DFT results

Task: estimate the harmonic transition-state theory on rev-vdW-DF2 result for the reaction SiH3SiH2* → SiH3* + SiH2* on Ru/Si-terminated CsCl-type RuSi(110) (remark: this method missed its lab check on barriers).
Answer: log10 of the backward rate constant in site⁻¹ s⁻¹ at 300 °C and unit coverages 7.6

Task: estimate the harmonic transition-state theory on optB88-vdW//rev-vdW-DF2 result for the step Al(acac)I2_ad → Al(acac)I_ad + I_ad on the Al/Rh-terminated RhAl(110) slab (acac: acetylacetonate) (remark: the same calculation in rev-vdW-DF2 missed its lab check on barriers; a pose with a barely broken bond is lower; the barrier may be too low, as DFT didn't follow the whole path).
Answer: log10 of the backward rate constant in site⁻¹ s⁻¹ at 300 °C and unit coverages 10.5

Task: estimate the harmonic transition-state theory on RPBE//rev-vdW-DF2 result for dissociation of adsorbed WO2Cl into WO2* and Cl* on Si-terminated t-WSi2(112) (tetragonal) (remark: the surface itself rearranges; the saddle has no imaginary mode on a rigid slab).
Answer: log10 of the backward rate constant in site⁻¹ s⁻¹ at 300 °C and unit coverages 6.7

Task: estimate the harmonic transition-state theory on rev-vdW-DF2 result for the reaction Al(CH3CH(CH2)CH3)3I* → Al(CH3CH(CH2)CH3)3* + I* on Al/Sc-terminated Al3Sc(111) (remark: this method missed its lab check on barriers).
Answer: log10 of the backward rate constant in site⁻¹ s⁻¹ at 300 °C and unit coverages 7.3

Q: What does harmonic transition-state theory on r2SCAN+rVV10//rev-vdW-DF2 give for the reaction Ru(Me-amd)(CO)* → Ru(Me-amd)* + CO* on Ru(10-11) (Me-amd: N,N'-dimethylacetamidinate) (remark: the same calculation in rev-vdW-DF2 missed its lab check on barriers)?
A: The log10 of the backward rate constant in site⁻¹ s⁻¹ at 300 °C and unit coverages is 7.7.

Task: estimate the harmonic transition-state theory on optB88-vdW//rev-vdW-DF2 result for the reaction Mo(PF3)4* → Mo(PF3)3* + PF3* on Si-terminated tetragonal MoSi2(112) (remark: the same calculation in rev-vdW-DF2 missed its lab check on barriers).
Answer: log10 of the backward rate constant in site⁻¹ s⁻¹ at 300 °C and unit coverages 6.6

Task: estimate the harmonic transition-state theory on RPBE//rev-vdW-DF2 result for the reaction BH3* + F* → BH2* + HF* on Mo(110) precovered with 7.1 F per nm² (surface cell area 1.12 nm²) (remark: the layer rearranges into a higher form than its reference, and a lower one may exist; an adsorbed state may be short-lived).
Answer: log10 of the backward rate constant in site⁻¹ s⁻¹ at 300 °C and unit coverages 12.0

Task: estimate the harmonic transition-state theory on rev-vdW-DF2 result for the formation of Ta(CH3CH(CH2)CH3)(CH3)3Cl* and Al(CH3CH(CH2)CH3)2Cl* from Ta(CH3)3Cl* and Al(CH3CH(CH2)CH3)3Cl* on the Al-terminated (110) facet of Al3Ta (remark: this method missed its lab check on barriers; a pose with a barely broken bond is lower).
Answer: log10 of the backward rate constant in site⁻¹ s⁻¹ at 300 °C and unit coverages -3.2

Task: estimate the harmonic transition-state theory on r2SCAN+rVV10//rev-vdW-DF2 result for the reaction Al(C2H5)(acac)* → Al(C2H5)* + acac* on Al-terminated θ-CuAl2(001) (acac: acetylacetonate) (remark: the same calculation in rev-vdW-DF2 missed its lab check on barriers; the surface itself rearranges; DFT didn't follow the whole path).
Answer: log10 of the backward rate constant in site⁻¹ s⁻¹ at 300 °C and unit coverages 7.3

Task: estimate the harmonic transition-state theory on RPBE//rev-vdW-DF2 result for SiH3Cl* -> SiH2Cl* + H* on PtSi(011) with Si termination, in the b < a < c setting.
Answer: log10 of the backward rate constant in site⁻¹ s⁻¹ at 300 °C and unit coverages -2.1 and log10 of the reactive sticking coefficient at 300 °C -8.1

Q: What does harmonic transition-state theory on r2SCAN+rVV10//rev-vdW-DF2 give for the reaction TiI4* + SiH3* → TiI3* + SiH3I* on Si/Ti-terminated Ti5Si3(0001) (remark: the same calculation in rev-vdW-DF2 missed its lab check on barriers; run without spin, with rev-vdW-DF2's change with spin added; the program warned about an electronic state; an adsorbate has partly split)?
A: The log10 of the backward rate constant in site⁻¹ s⁻¹ at 300 °C and unit coverages is -4.5.

Task: estimate the harmonic transition-state theory on RPBE//rev-vdW-DF2 result for the reaction HCl* + O* → OH* + Cl* on Sc/Si-terminated ScSi(010) (axes c < a < b) (remark: the program warned about an electronic state; only an estimate, as no saddle converged; a reactant or product has no intact minimum).
Answer: log10 of the backward rate constant in site⁻¹ s⁻¹ at 300 °C and unit coverages -7.2

Task: estimate the harmonic transition-state theory on optB88-vdW//rev-vdW-DF2 result for the reaction SiHI2* → SiI2* + H* on Si-terminated C49-TiSi2(021) (axes a < c < b) (remark: the same calculation in rev-vdW-DF2 missed its lab check on barriers; an adsorbate has partly split; a lower path, on which other bonds change too, may exist).
Answer: log10 of the backward rate constant in site⁻¹ s⁻¹ at 300 °C and unit coverages 7.5

Q: What does harmonic transition-state theory on r2SCAN+rVV10//rev-vdW-DF2 give for the surface reaction Si3H8(a) → SiH3SiH2(a) + SiH3(a) over Si-terminated IrSi(011) (axes b < a < c) (remark: the same calculation in rev-vdW-DF2 missed its lab check on barriers; an adsorbate has partly split; it probably has a faster way to split; only an estimate, as no saddle converged)?
A: The log10 of the backward rate constant in site⁻¹ s⁻¹ at 300 °C and unit coverages is -15.0.

Q: What does harmonic transition-state theory on optB88-vdW//rev-vdW-DF2 give for loss of one H atom from adsorbed Nb(CH3)3Cl2 to the surface, forming Nb(CH2)(CH3)2Cl2* and H*, on Si-terminated NbSi2(10-12) (remark: the same calculation in rev-vdW-DF2 missed its lab check on barriers; a bond is so stretched that an adsorbate may be little more than its pieces; the barrier may be too low, as DFT didn't follow the whole path)?
A: The log10 of the backward rate constant in site⁻¹ s⁻¹ at 300 °C and unit coverages is 1.4.

Q: What does harmonic transition-state theory on r2SCAN+rVV10//rev-vdW-DF2 give for the conversion of adsorbed Al(CH3)3 and adsorbed IrF6 into adsorbed Al(CH3)3F and adsorbed IrF5 on Al/Ir-terminated IrAl(110) (remark: the same calculation in rev-vdW-DF2 missed its lab check on barriers; the barrier may be far too high, as the path may not begin at the reactant's lowest pose; only an estimate, as no saddle converged)?
A: The log10 of the backward rate constant in site⁻¹ s⁻¹ at 300 °C and unit coverages is -15.7.

Task: estimate the harmonic transition-state theory on r2SCAN+rVV10//rev-vdW-DF2 result for the surface reaction Ni(TMEDA)Cl2(ads) + AlCl2(ads) → Ni(TMEDA)Cl(ads) + AlCl3(ads) on NiAl(110) with Al/Ni termination (tmeda: tetramethylethylenediamine) (remark: the same calculation in rev-vdW-DF2 missed its lab check on barriers; the saddle is only one stage's, and another may be higher; DFT didn't follow the whole path).
Answer: log10 of the backward rate constant in site⁻¹ s⁻¹ at 300 °C and unit coverages 2.0

Task: estimate the harmonic transition-state theory on RPBE//rev-vdW-DF2 result for the bond-breaking step that turns adsorbed Ti(NH3)Cl3 into adsorbed Ti(NH3)Cl2 plus chlorine adatom on N/Ti-terminated TiN(100) (remark: a lower minimum than the products' lies just after the saddle).
Answer: log10 of the backward rate constant in site⁻¹ s⁻¹ at 300 °C and unit coverages 9.8

Q: What does harmonic transition-state theory on optB88-vdW//rev-vdW-DF2 give for the transfer of SiI from adsorbed cyclo[CH(SiI)CHCHCHCH] to the Ni-terminated (100) face of δ-Ni2Si (axis order b < a < c) to leave adsorbed Cp (remark: the same calculation in rev-vdW-DF2 missed its lab check on barriers; a bond is so stretched that an adsorbate may be little more than its pieces)?
A: The log10 of the backward rate constant in site⁻¹ s⁻¹ at 300 °C and unit coverages is 6.4.

Task: estimate the harmonic transition-state theory on r2SCAN+rVV10//rev-vdW-DF2 result for the reaction Ni(EtCp)* → Ni(cyclo[C(CHCH3)CHCHCHCH])* + H* on Si-terminated NiSi2(111) (remark: the same calculation in rev-vdW-DF2 missed its lab check on barriers; a bond is so stretched that an adsorbate may be little more than its pieces).
Answer: log10 of the backward rate constant in site⁻¹ s⁻¹ at 300 °C and unit coverages 3.7

Task: estimate the harmonic transition-state theory on r2SCAN+rVV10//rev-vdW-DF2 result for the splitting of surface-bound HCO into surface-bound CH and O on the Co/Si-terminated (100) face of CoSi already carrying 13.7 adsorbed silicon atoms per square nanometer (surface cell area 1.17 nm²) (remark: the same calculation in rev-vdW-DF2 missed its lab check on clean surfaces' barriers; the barrier may be far too high, as the path may not begin at the reactant's lowest pose; the slab's lower magnetic state isn't used).
Answer: log10 of the backward rate constant in site⁻¹ s⁻¹ at 300 °C and unit coverages -10.7

Q: What does harmonic transition-state theory on r2SCAN+rVV10//rev-vdW-DF2 give for the Rh(111) surface reaction step Al(CH3)3(s) + RhF6(s) → Al(CH3)3F(s) + RhF5(s), with (s) denoting an adsorbed surface species (remark: the same calculation in rev-vdW-DF2 missed its lab check on barriers; a bond is so stretched that an adsorbate may be little more than its pieces; a pose with a barely broken bond is lower; only an estimate, as no saddle converged; the slab's lower magnetic state isn't used; further bonds break past the saddle)?
A: The log10 of the backward rate constant in site⁻¹ s⁻¹ at 300 °C and unit coverages is -1.0.

Q: What does harmonic transition-state theory on optB88-vdW//rev-vdW-DF2 give for the reaction IrCl3* + Si(CH3)3* → IrCl2* + SiCl(CH3)3* on Ir(111) (remark: the same calculation in rev-vdW-DF2 missed its lab check on barriers; a bond is so stretched that an adsorbate may be little more than its pieces)?
A: The log10 of the backward rate constant in site⁻¹ s⁻¹ at 300 °C and unit coverages is 2.0.

Q: What does harmonic transition-state theory on rev-vdW-DF2 give for the reaction Al(C2H5)2* + TiCpCl3* → Al(C2H5)2Cl* + TiCpCl2* on Al-terminated γ-TiAl(110) (remark: this method missed its lab check on barriers; the program warned about an electronic state; only an estimate, as no saddle converged; a reactant or product has no intact minimum)?
A: The log10 of the backward rate constant in site⁻¹ s⁻¹ at 300 °C and unit coverages is -0.6.

Task: estimate the harmonic transition-state theory on rev-vdW-DF2 result for Ru(CH3)Cl3* + H* → RuCl3* + CH4* on Al-terminated RuAl(100) (remark: this method missed its lab check on barriers; a bond is so stretched that an adsorbate may be little more than its pieces).
Answer: log10 of the backward rate constant in site⁻¹ s⁻¹ at 300 °C and unit coverages 5.8

Task: estimate the harmonic transition-state theory on rev-vdW-DF2 result for the reaction CoH(PF3)2* → Co(PF3)2* + H* on Co(0001) (remark: this method missed its lab check on barriers; a bond is so stretched that an adsorbate may be little more than its pieces; a ligand is bound by another atom than usual).
Answer: log10 of the backward rate constant in site⁻¹ s⁻¹ at 300 °C and unit coverages 7.2

Task: estimate the harmonic transition-state theory on RPBE//rev-vdW-DF2 result for the elementary step CH3C(O)CHO* + * → CH3C(O)CO* + H* on Cu(111).
Answer: log10 of the backward rate constant in site⁻¹ s⁻¹ at 300 °C and unit coverages 8.2 and log10 of the reactive sticking coefficient at 300 °C -13.6

Task: estimate the harmonic transition-state theory on r2SCAN+rVV10//rev-vdW-DF2 result for the reaction CCCCC* → CCC* + C2* on Ni/Si-terminated NiSi(111) (remark: the same calculation in rev-vdW-DF2 missed its lab check on barriers).
Answer: log10 of the backward rate constant in site⁻¹ s⁻¹ at 300 °C and unit coverages -2.5

Task: estimate the harmonic transition-state theory on optB88-vdW//rev-vdW-DF2 result for the step in which adsorbed Al(CH3)2BrCl and adsorbed TiBr3 react to give adsorbed Ti(CH3)Br3 and adsorbed Al(CH3)BrCl on Al-terminated Al3Ti(110) (remark: the same calculation in rev-vdW-DF2 missed its lab check on barriers; the saddle is only one stage's, and another may be higher; DFT didn't follow the whole path).
Answer: log10 of the backward rate constant in site⁻¹ s⁻¹ at 300 °C and unit coverages 1.2

Q: What does harmonic transition-state theory on RPBE//rev-vdW-DF2 give for *Co(CO)2(NO) → *Co(CO)(NO) + *CO on the Si-terminated (111) facet of CoSi2 (remark: no saddle, as the path falls straight to the products; a reactant or product has no intact minimum)?
A: The log10 of the backward rate constant in site⁻¹ s⁻¹ at 300 °C and unit coverages is 5.1.